compound & system & theory & remark & result \\
\hline
aqueous MoO$_2$(OH)-OMoO$_2$OH + NH$_3$ reaction (Mo–O cleavage, MoO$_3$ cluster model) & 3 further explicit waters, etchant at 1 mol/L, a path on which the metal first binds the new group & ωB97M-V/SMD//B3LYP-D4 & this method missed its lab check; the vibrations don't confirm a saddle; includes the metal's uptake of water; the metal may hold too few waters; forms with a further bridge, which can be much lower, were left out & electronic energy of TS2 (Mo-O bond cleavage) relative to the separated reactants -76.5 kJ mol⁻¹ \\
oxidation of the Ge–H bond in the SiGe cluster model GeH(SiH$_3$)F–H by HO$_2$⁻ in water & 3 further explicit waters, etchant at 1 mol/L, multistep oxidation & ωB97M-V/SMD//B3LYP-D4 & this method missed its lab check; probably too high, as this functional overestimates saddles with a long O-O bond & electronic energy of the second transition state relative to the separated reactants (H-O forms, Ge-H breaks, O-O breaks and H transfer) 50.2 kJ/mol \\
the aqueous cleavage of the Sb-O bond of Sb(OH)2-OSb(OH)2 (a cluster model of the native oxide of a III-V compound of Sb) by H2O2 (keeping its O-O bond) & 3 further explicit waters, etchant at 1 mol/L, associative path & ωB97M-V/SMD//B3LYP-D4 & this method missed its lab check; no saddle was found, so a constrained structure stands in for it & electronic energy of TS2 (Sb-O bond cleavage) relative to the separated reactants -23.5 kJ mol⁻¹ \\
breaking of the Mo-O bond in a cluster model of MoO$_3$, MoO$_2$(OH)-OMoO$_2$OH, on reaction with H$_2$PO$_4$⁻ in the aqueous phase & 3 further explicit waters, etchant at 1 mol/L, a path on which the metal first binds the new group & ωB97M-V/SMD//B3LYP-D4 & this method missed its lab check; the vibrations don't confirm a saddle; includes the metal's uptake of water; the metal may hold too few waters; forms with a further bridge, which can be much lower, were left out & electronic energy of TS2 (Mo-O bond cleavage) relative to the separated reactants -64.3 kJ mol⁻¹ \\
Si–Cl bond cleavage in SiCl(OH)$_2$-Cl by H2O in aqueous solution & 3 further explicit waters, in pure water, associative path & ωB97M-V/SMD//B3LYP-D4 & this method missed its lab check; a structure keeps a stray imaginary mode & ΔE(TS2, Si–Cl cleavage + H transfer) vs. separated reactants -25.6 kJ mol⁻¹ \\
Ge–H bond cleavage in the germanium cluster model Ge(GeH$_3$)$_2$(OH)-H by OH⁻ in aqueous solution & 3 further explicit waters, etchant at 1 mol/L, associative path & ωB97M-V/SMD//B3LYP-D4 & this method missed its lab check; no saddle was found, so a constrained structure stands in for it & electronic energy of TS2 (Ge-H bond cleavage) relative to the separated reactants 36.6 kJ mol⁻¹ \\
Si–Si cleavage step in silicon wet etching by aqueous HF$_2$⁻ with NH$_4$⁺ (cluster model Si(SiH$_3$)F$_2$-SiH$_3$) & 3 further explicit waters, etchant at 1 mol/L, its parts already together, associative path & ωB97M-V/SMD//B3LYP-D4 & this method missed its lab check; no saddle was found, so a constrained structure stands in for it & relative electronic energy of TS2 (Si–Si scission, separated reactants = 0) 19.4 kJ mol⁻¹; electronic energy of the third transition state relative to the separated reactants (Si-F forms and H transfer) 11.4 kJ/mol \\
the aqueous cleavage of the Si-Ge bond of Si(GeH3)3-GeH3 (a cluster model of SiGe) by OH⁻ & 3 further explicit waters, etchant at 1 mol/L, associative path & ωB97M-V/SMD//B3LYP-D4 & this method missed its lab check; no saddle was found, so a constrained structure stands in for it & electronic energy of TS2 (Si-Ge bond cleavage) relative to the separated reactants -6.6 kJ mol⁻¹ \\
aqueous cleavage of the Si-O bond of Si(OH)2-O in the ring Si(OH)2O(Si(OH)2O) (a cluster model of strained SiO2) by acid hydrolysis with H3O⁺ & 3 further explicit waters, etchant at 1 mol/L, associative path & ωB97M-V/SMD//B3LYP-D4 & this method missed its lab check; the vibrations don't confirm a saddle; probably too high, as the hydronium must stay beside the bond & electronic energy of transition state 2, where the silicon–oxygen bond breaks and 2 hydrogen transfers occur, relative to infinitely separated reactants -22.6 kJ mol⁻¹ \\
aqueous oxidation of the Si-C bond of Si(OH)3-CH3 (a cluster model of a low-k organosilicate) by HO2⁻ & 3 further explicit waters, etchant at 1 mol/L, multistep oxidation & ωB97M-V/SMD//B3LYP-D4 & this method missed its lab check; probably too high, as this functional overestimates saddles with a long O-O bond & electronic energy of the second transition state relative to the separated reactants (C-O forms, Si-C breaks, O-O breaks and H transfer) 53.1 kJ/mol \\
Si(SiH$_3$)$_2$(OH)-SiH$_3$ + HO$_2$⁻ reaction in water (Si–Si bond oxidation, silicon cluster model) & 1 further explicit water, etchant at 1 mol/L, multistep oxidation & ωB97M-V/SMD//B3LYP-D4 & this method missed its lab check; the vibrations don't confirm a saddle; with so few waters the separated reactants lie too high, so the etchant seems too reactive & electronic energy of the second transition state relative to the separated reactants (Si-O forms, Si-Si breaks, O-O breaks and H transfer) -55.5 kJ/mol \\
oxidative attack of aqueous H$_2$O$_2$, accompanied by the H$_3$O⁺ ion, on the In–P bond of the In(OH)$_2$(H$_2$O)-PH$_2$ cluster representing InP & 3 further explicit waters, etchant at 1 mol/L, its parts already together, multistep oxidation & ωB97M-V/SMD//B3LYP-D4 & this method missed its lab check; no saddle was found, so a constrained structure stands in for it; includes the metal's uptake of water; the metal may hold too few waters & E$_{elec}$ of the In–O bond-forming transition state TS2 relative to the sum of the isolated reactant energies -395.2 kJ mol⁻¹ \\
oxidation of the Si–H bond in the silicon cluster model Si(SiH$_3$)$_2$(OH)–H by aqueous H$_2$O$_2$ & 3 further explicit waters, etchant at 1 mol/L, multistep oxidation & ωB97M-V/SMD//B3LYP-D4 & this method missed its lab check; probably too high, as this functional overestimates saddles with a long O-O bond & electronic energy of the second transition state relative to the separated reactants (H-O forms, Si-H breaks, O-O breaks and 2 H transfers) 75.7 kJ/mol \\
Si–Si bond scission by OH⁻ in water for the silicon model cluster Si(SiH$_3$)$_2$F–SiH$_3$ & 3 further explicit waters, etchant at 1 mol/L, associative path & ωB97M-V/SMD//B3LYP-D4 & this method missed its lab check; no saddle was found, so a constrained structure stands in for it & relative electronic energy of TS2 (Si–Si scission, separated reactants = 0) -58.8 kJ mol⁻¹ \\
the aqueous cleavage of the Si-C bond of Si(CH2SiH3)(OH)2-CH2SiH3 (a cluster model of SiC or SiCO) by acid hydrolysis with H3O⁺ & 3 further explicit waters, etchant at 1 mol/L, direct path with no adduct & ωB97M-V/SMD//B3LYP-D4 & this method missed its lab check; no saddle was found, so a constrained structure stands in for it; probably too high, as the hydronium must stay beside the bond & electronic energy of the second transition state relative to the separated reactants (Si-O forms and Si-C breaks) 104.0 kJ/mol \\
oxidation of the Ge–H bond in the SiGe cluster model Ge(SiH$_3$)$_2$(OH)–H by HO$_2$⁻ in water & 3 further explicit waters, etchant at 1 mol/L, multistep oxidation & ωB97M-V/SMD//B3LYP-D4 & this method missed its lab check; probably too high, as this functional overestimates saddles with a long O-O bond & electronic energy of the second transition state relative to the separated reactants (H-O forms, Ge-H breaks and O-O breaks) 62.6 kJ/mol \\
breaking of the Ge-Si bond in a cluster model of SiGe, GeH(SiH$_3$)F-SiH$_3$, on reaction with HF$_2$⁻ in the aqueous phase & 3 further explicit waters, etchant at 1 mol/L, associative path & ωB97M-V/SMD//B3LYP-D4 & this method missed its lab check; no saddle was found, so a constrained structure stands in for it & electronic energy of TS2 (Ge-Si bond cleavage) relative to the separated reactants 94.5 kJ mol⁻¹ \\
Ge-Si bond rupture by the OH⁻ anion in aqueous media for the native-oxide-capped SiGe cluster model Ge(OSiH$_3$)(SiH$_3$)$_2$-SiH$_3$ & 3 further explicit waters, etchant at 1 mol/L, associative path & ωB97M-V/SMD//B3LYP-D4 & this method missed its lab check; no saddle was found, so a constrained structure stands in for it & electronic energy of TS2 (Ge-Si bond cleavage) relative to the separated reactants 39.0 kJ mol⁻¹ \\
aqueous cleavage of the Si-Si bond of SiH-Si at a corner of a ten-atom cage cut from silicon and capped with H, as on a (111) face (a cluster model of silicon) by F⁻ & 3 further explicit waters, etchant at 1 mol/L, associative path & ωB97M-V/SMD//B3LYP-D4 & this method missed its lab check; no saddle was found, so a constrained structure stands in for it & relative electronic energy of TS2 (Si–Si scission, separated reactants = 0) 39.5 kJ mol⁻¹; electronic energy of TS3 (Si–O bond formation) relative to separated reactants 43.3 kJ mol⁻¹ \\
Si–Si bond cleavage by aqueous OH⁻ at the (111)-like SiF-Si corner site of the H-terminated Si10 cage cluster & 3 further explicit waters, etchant at 1 mol/L, associative path & ωB97M-V/SMD//B3LYP-D4 & this method missed its lab check; no saddle was found, so a constrained structure stands in for it & relative electronic energy of TS2 (Si–Si scission, separated reactants = 0) -69.2 kJ mol⁻¹ \\
the aqueous oxidation of the Ge-Ge bond of GeF3-GeH3 (a cluster model of germanium) by H2O2 & 3 further explicit waters, etchant at 1 mol/L, multistep oxidation & ωB97M-V/SMD//B3LYP-D4 & this method missed its lab check; the vibrations don't confirm a saddle & electronic energy of the second transition state relative to the separated reactants (Ge-O forms and 2 H transfers) -5.5 kJ/mol \\
the aqueous cleavage of the Si-Ge bond of Si(GeH3)(OH)2-GeH3 (a cluster model of SiGe) by NH3 & 3 further explicit waters, etchant at 1 mol/L, associative path & ωB97M-V/SMD//B3LYP-D4 & this method missed its lab check; the vibrations don't confirm a saddle & electronic energy of TS2 (Si-Ge bond cleavage) relative to the separated reactants -2.7 kJ mol⁻¹ \\
aqueous cleavage of the Si-B bond of SiH2(OH)-BH3⁻ (a cluster model of boron-doped silicon) by HF & 3 further explicit waters, etchant at 1 mol/L, direct path with no adduct & ωB97M-V/SMD//B3LYP-D4 & this method missed its lab check; no saddle was found, so a constrained structure stands in for it & electronic energy of the second transition state relative to the separated reactants (Si-F forms and Si-B breaks) -10.2 kJ/mol \\
breaking of the Ge-Si bond in a cluster model of SiGe, Ge(GeH$_3$)(SiH$_3$)(OH)-SiH$_3$, on reaction with OH⁻ in the aqueous phase & 3 further explicit waters, etchant at 1 mol/L, associative path & ωB97M-V/SMD//B3LYP-D4 & this method missed its lab check; no saddle was found, so a constrained structure stands in for it & electronic energy of TS2 (Ge-Si bond cleavage) relative to the separated reactants 19.9 kJ mol⁻¹ \\